Calculated properties

According to HSE06 on r²SCAN geometries, an O atom (bonded to 3 Ga; to 2 In and 2 Ga without the defect; 1.57 Å from the defect) at an O vacancy (charge +2; the missing O was bonded to 1 In and 2 Ga; nearest metals In at 2.1 Å, Ga at 2.2 Å, Ga at 2.3 Å, Ga at 2.7 Å and Ga at 3.2 Å) in amorphous InGaO_x (In/Ga = 1/1) (remark: such values missed their lab check; a learned potential made the glass; includes a lasting rearrangement of the glass; the sign means little, as η is near 1) has a quadrupole coupling C_Q of ¹⁷O of -4.22 MHz.
According to DFT (r2SCAN), an O atom (bonded to 2 In and 1 Ga at 1.78 to 2.09 Å) in amorphous phase of InGaZnO4 (270 K/ps quench) (pristine, quenched model 7) (remark: such values missed their lab check; a learned potential made the glass) has a quadrupole coupling C_Q of ¹⁷O of 5.67 MHz and a field-gradient asymmetry η of 0.26.